Simulation summary

Crystal	Case	Method	Remark	Result
amorphous In-Ga-Zn oxide (In:Ga:Zn = 10:1:1)	In atom (with a share of the trapped electrons; neighbours O at 2.16, 2.23, 2.33 and 2.55 Å; nearest metal In at 3.20 Å; 3.32 Å from the defect) at interstitial H (charge -1; as a hydroxyl; nearest metals In at 2.5 Å, In at 2.8 Å, In at 2.8 Å, Ga at 2.8 Å and Zn at 2.9 Å)	LAK on r2SCAN geometries	such values missed their lab check, which had only other elements; a learned potential made the glass; it may ionize in a larger cell; metals trap two of the electrons, and in HSE06 such forms are almost never as stable as charge +1; includes a lasting rearrangement of the glass	nuclear quadrupole interaction constant C_Q(¹¹⁵In) -306 MHz; electric-field-gradient (EFG) asymmetry η 0.50
amorphous oxide of In and Zn in the atomic ratio 1:1	In atom (bonded to 6 O at 2.12 to 2.37 Å), undefected host, quenched structure no. 2	LAK on r2SCAN geometries	such values missed their lab check, which had only other elements; a learned potential made the glass	nuclear quadrupole interaction constant C_Q(¹¹⁵In) -157 MHz
amorphous mixed oxide of indium, gallium and zinc in the atomic proportions 5:1:3	In atom (bonded to 6 O at 2.05 to 2.56 Å), undefected host, quenched structure no. 2	r2SCAN with semicore states	such values missed their lab check, which had only other elements; a learned potential made the glass	nuclear quadrupole interaction constant C_Q(¹¹⁵In) -213 MHz
amorphous mixed oxide of indium, gallium and zinc in the atomic proportions 2:1:1	In atom (bonded to 5 O at 2.07 to 2.32 Å) (the lower in coupling of 2 such), undefected host, quenched structure no. 7	r2SCAN with semicore states	such values missed their lab check, which had only other elements; a learned potential made the glass; the sign means little, as η is near 1	nuclear quadrupole interaction constant C_Q(¹¹⁵In) 192 MHz
InGaZnO4 (amorphous)	In atom (with a share of the trapped electrons; neighbours O at 2.14, 2.19 and 2.25 Å; nearest metal In at 2.97 Å; 1.51 Å from the defect) at an O vacancy (charge 0; the missing O was bonded to 3 In and 1 Ga; nearest metals In at 1.5 Å, In at 2.1 Å, Ga at 2.5 Å, In at 2.8 Å and Ga at 3.5 Å)	DFT-r2SCAN	such values missed their lab check, which had only other elements; a learned potential made the glass	nuclear quadrupole interaction constant C_Q(¹¹⁵In) -298 MHz; electric-field-gradient (EFG) asymmetry η 0.51
amorphous oxide of In and Ga in the atomic ratio 2:1	In atom (bonded to 6 O; 3.63 Å from the defect) at interstitial H (charge +1; as a hydroxyl; nearest metals Ga at 2.4 Å, In at 2.4 Å, Ga at 2.6 Å, Ga at 2.6 Å and In at 2.8 Å)	DFT-r2SCAN	such values missed their lab check, which had only other elements; a learned potential made the glass; includes a lasting rearrangement of the glass	nuclear quadrupole interaction constant C_Q(¹¹⁵In) 194 MHz; electric-field-gradient (EFG) asymmetry η 0.69
amorphous mixed oxide of indium, gallium and zinc in the atomic proportions 1:2:1	In atom (bonded to 5 O at 2.03 to 2.26 Å), undefected host, quenched structure no. 4	HSE06 on r2SCAN geometries	such values missed their lab check, which had only other elements; a learned potential made the glass; the sign means little, as η is near 1	nuclear quadrupole interaction constant C_Q(¹¹⁵In) 192 MHz
amorphous mixed oxide of indium, gallium and zinc in the atomic proportions 4:1:1	In atom (bonded to 4 O; 3.28 Å from the defect) at an O vacancy holding one H (charge -1; as H on metal; the missing O was bonded to 2 In, 1 Ga and 1 Zn; nearest metals Zn at 1.8 Å, In at 1.8 Å, Zn at 2.5 Å, In at 2.7 Å and In at 3.5 Å)	DFT-r2SCAN	such values missed their lab check, which had only other elements; a learned potential made the glass; it may ionize in a larger cell; metals trap two of the electrons, and in HSE06 such forms are almost never as stable as charge +1	nuclear quadrupole interaction constant C_Q(¹¹⁵In) -160 MHz; electric-field-gradient (EFG) asymmetry η 0.38
amorphous mixed oxide of indium, gallium and zinc in the atomic proportions 3:1:2	In atom (bonded to 5 O and 1 H; to 6 O without the defect; 1.87 Å from the defect) at an O vacancy holding one H (charge -1; as H on metal; the missing O was bonded to 2 In and 2 Zn; nearest metals In at 1.3 Å, In at 1.7 Å, In at 2.8 Å, Zn at 3.8 Å and Ga at 3.8 Å)	LAK on r2SCAN geometries	such values missed their lab check, which had only other elements; a learned potential made the glass; metals trap two of the electrons, and in HSE06 such forms are almost never as stable as charge +1	nuclear quadrupole interaction constant C_Q(¹¹⁵In) 111 MHz
amorphous oxide of In and Ga in the atomic ratio 3:1	In atom (bonded to 5 O; to 6 O without the defect; 3.88 Å from the defect) at an O vacancy holding two H (charge 0; as two H on metals; the missing O was bonded to 1 In and 2 Ga; nearest metals Ga at 1.8 Å, In at 2.2 Å, Ga at 2.5 Å, Ga at 2.9 Å and Ga at 3.5 Å)	HSE06 on r2SCAN geometries	such values missed their lab check, which had only other elements; a learned potential made the glass	nuclear quadrupole interaction constant C_Q(¹¹⁵In) 208 MHz
In2O3 (amorphous)	In atom (neighbours O at 2.05, 2.15, 2.15, 2.16 and 2.33 Å; nearest metal In at 3.16 Å; 2.83 Å from the defect) at an O vacancy (charge +2; the missing O was bonded to 3 In; nearest metals In at 2.5 Å, In at 2.7 Å, In at 2.8 Å, In at 2.9 Å and In at 3.6 Å)	HSE06 on r2SCAN geometries	such values missed their lab check, which had only other elements; a learned potential made the glass	nuclear quadrupole interaction constant C_Q(¹¹⁵In) 399 MHz; electric-field-gradient (EFG) asymmetry η 0.51
amorphous mixed oxide of indium, gallium and zinc in the atomic proportions 2:1:2	In atom (bonded to 5 O; 2.86 Å from the defect) at interstitial H (charge -1; as a hydroxyl; nearest metals In at 2.6 Å, Zn at 2.7 Å, In at 2.7 Å, In at 2.7 Å and In at 2.8 Å)	LAK on r2SCAN geometries	such values missed their lab check, which had only other elements; a learned potential made the glass; it may ionize in a larger cell; metals trap two of the electrons, and in HSE06 such forms are almost never as stable as charge +1; includes a lasting rearrangement of the glass	nuclear quadrupole interaction constant C_Q(¹¹⁵In) 300 MHz
amorphous oxide of In and Zn in the atomic ratio 5:1	In atom (bonded to 6 O at 2.09 to 2.52 Å), undefected host, quenched structure no. 1	LAK on r2SCAN geometries	such values missed their lab check, which had only other elements; a learned potential made the glass	nuclear quadrupole interaction constant C_Q(¹¹⁵In) 316 MHz
amorphous oxide of In and Zn in the atomic ratio 2:1	In atom (with a share of the trapped electrons; neighbours O at 2.15, 2.18 and 2.36 Å; H at 1.99 Å; nearest metal Zn at 2.87 Å; 1.85 Å from the defect) at an O vacancy holding one H (charge -1; as H on metal; the missing O was bonded to 3 In and 1 Zn; nearest metals In at 1.8 Å, In at 2.0 Å, Zn at 2.1 Å, In at 3.2 Å and In at 3.4 Å)	HSE06 on r2SCAN geometries	such values missed their lab check, which had only other elements; a learned potential made the glass; it may ionize in a larger cell; metals trap two of the electrons, and in HSE06 such forms are almost never as stable as charge +1; includes a lasting rearrangement of the glass; the sign means little, as η is near 1	nuclear quadrupole interaction constant C_Q(¹¹⁵In) -188 MHz; electric-field-gradient (EFG) asymmetry η 0.92
amorphous mixed oxide of indium, gallium and zinc in the atomic proportions 3:1:1	In atom (bonded to 6 O; 2.54 Å from the defect) at interstitial H (charge +1; as a hydroxyl; nearest metals In at 2.5 Å, In at 2.8 Å, In at 2.9 Å, In at 3.1 Å and In at 3.1 Å)	LAK on r2SCAN geometries	such values missed their lab check, which had only other elements; a learned potential made the glass	nuclear quadrupole interaction constant C_Q(¹¹⁵In) 193 MHz
amorphous oxide of In and Zn in the atomic ratio 1:2	In atom (bonded to 6 O; 2.73 Å from the defect) at interstitial H (charge -1; as a hydroxyl; nearest metals Zn at 2.5 Å, Zn at 2.5 Å, Zn at 2.6 Å, Zn at 2.6 Å and In at 2.7 Å)	LAK on r2SCAN geometries	such values missed their lab check, which had only other elements; a learned potential made the glass; it may ionize in a larger cell; metals trap two of the electrons, and in HSE06 such forms are almost never as stable as charge +1; the sign means little, as η is near 1	nuclear quadrupole interaction constant C_Q(¹¹⁵In) -163 MHz
amorphous mixed oxide of indium, gallium and zinc in the atomic proportions 1:3:6	In atom (bonded to 5 O; to 6 O without the defect; 2.59 Å from the defect) at an O vacancy (charge +2; the missing O was bonded to 1 In, 2 Ga and 1 Zn; nearest metals Zn at 2.3 Å, In at 2.6 Å, Ga at 2.8 Å, Ga at 2.9 Å and Ga at 3.1 Å)	HSE06 on r2SCAN geometries	such values missed their lab check, which had only other elements; a learned potential made the glass	nuclear quadrupole interaction constant C_Q(¹¹⁵In) 386 MHz
amorphous mixed oxide of indium, gallium and zinc in the atomic proportions 2:1:3	In atom (bonded to 5 O; 3.22 Å from the defect) at an O vacancy (charge 0; the missing O was bonded to 1 In, 2 Ga and 1 Zn; nearest metals Ga at 1.5 Å, In at 1.9 Å, Zn at 2.0 Å, Ga at 2.4 Å and In at 3.2 Å)	HSE06 on r2SCAN geometries	such values missed their lab check, which had only other elements; a learned potential made the glass	nuclear quadrupole interaction constant C_Q(¹¹⁵In) -289 MHz
amorphous mixed oxide of indium, gallium and zinc in the atomic proportions 5:1:6	In atom (bonded to 5 O; 2.04 Å from the defect) at an O vacancy holding one H (charge -1; as H on metal; the missing O was bonded to 1 In and 3 Zn; nearest metals Zn at 1.6 Å, Zn at 1.8 Å, In at 2.0 Å, Zn at 2.2 Å and Zn at 3.1 Å)	LAK on r2SCAN geometries	such values missed their lab check, which had only other elements; a learned potential made the glass; it may ionize in a larger cell; metals trap two of the electrons, and in HSE06 such forms are almost never as stable as charge +1	nuclear quadrupole interaction constant C_Q(¹¹⁵In) 251 MHz
amorphous mixed oxide of indium, gallium and zinc in the atomic proportions 4:2:3	In atom (bonded to 7 O; to 6 O without the defect; 2.84 Å from the defect) at interstitial H (charge +1; as a hydroxyl; nearest metals In at 2.7 Å, Ga at 2.7 Å, In at 2.8 Å, In at 2.8 Å and Ga at 3.2 Å)	DFT-r2SCAN	such values missed their lab check, which had only other elements; a learned potential made the glass	nuclear quadrupole interaction constant C_Q(¹¹⁵In) -203 MHz; electric-field-gradient (EFG) asymmetry η 0.66